formula & space group & theory & result \\
\hline
Ga2N & R-3m & r2SCAN & density 6.824 g/cm³; mean distance to the nearest neighbour 2.156 Å; lattice constant a 3.067 Å; lattice constant c 27.50 Å; mean distance from the Ga site to its 3 nearest neighbours 2.156 Å \\
orthorhombic CsLi₂Bi & Pmmn, #59 & r2SCAN & density 4.371 g/cm³; mean distance to the nearest neighbour 3.077 Å; lattice constant a 4.916 Å; lattice constant b 7.659 Å; lattice constant c 7.179 Å; mean distance from the Li site to its 6 nearest neighbours 2.874 Å \\